Computed values

otherwise H-covered Si(001)-2×1 with rebonded SB steps, reaction Ge2H6(g) → GeH3* + GeH3* (dissociative adsorption) at two neighbouring rebonded atoms at a step's foot (bare Ge and bare Ge), 4.73 nm² cell; HSE06-D3(BJ)//r2SCAN+rVV10 (remark: not checked against measurements); adsorption energy before reaction, E(adsorbed) − E(separated): -0.71 eV; reaction energy relative to the separated reactants: -2.61 eV